Computed values

4H-SiC (space group P63mc), Se on C's site, 4H polytype, hexagonal (h) C site, neutral, 1e20 defects/cm³ by PBEsol (partly with r2SCAN force constants) + T-matrix and Boltzmann transport (remark: the same calculation in r2SCAN missed its lab check; from a small supercell, whose images affect the defect strongly) -> mean phonon-defect scattering rate τ⁻¹ at 2 THz from the force-constant perturbation V_K alone 0.19 ns⁻¹, mean phonon-defect scattering rate τ⁻¹ at 3 THz from the force-constant perturbation V_K alone 1.1 ns⁻¹, mean phonon-defect scattering rate τ⁻¹ at 4 THz from the force-constant perturbation V_K alone 4.8 ns⁻¹, mean phonon-defect scattering rate τ⁻¹ at 6 THz from the force-constant perturbation V_K alone 87 ns⁻¹, mean phonon-defect scattering rate τ⁻¹ at 8 THz from the force-constant perturbation V_K alone 120 ns⁻¹, mean phonon-defect scattering rate τ⁻¹ at 12 THz from the force-constant perturbation V_K alone 92 ns⁻¹
corundum (Al2O3), indium-on-aluminum substitution (In_{Al}), charge -2, In relaxed off the site, no free-carrier scattering, 1e20 defects/cm³ by r2SCAN + T-matrix and Boltzmann transport (remark: this method missed its lab check on dopants that give free carriers; the defect's scattering is probably a little low) -> mean phonon-defect scattering rate τ⁻¹ at 2 THz from the force-constant perturbation V_K alone 1.6 ns⁻¹, mean phonon-defect scattering rate τ⁻¹ at 3 THz from the force-constant perturbation V_K alone 7.7 ns⁻¹, mean phonon-defect scattering rate τ⁻¹ at 4 THz from the force-constant perturbation V_K alone 24 ns⁻¹, mean phonon-defect scattering rate τ⁻¹ at 6 THz from the force-constant perturbation V_K alone 250 ns⁻¹, mean phonon-defect scattering rate τ⁻¹ at 8 THz from the force-constant perturbation V_K alone 220 ns⁻¹, mean phonon-defect scattering rate τ⁻¹ at 12 THz from the force-constant perturbation V_K alone 270 ns⁻¹